Calculated properties

* Nb<sub>3</sub>VC<sub>2</sub> (11-20) surface (P3m1), 6.2 Å film: PBE calculated band gap 0.00 eV
* Al<sub>3</sub>NPAs (Imm2): r²SCAN calculated band gap 0.87 eV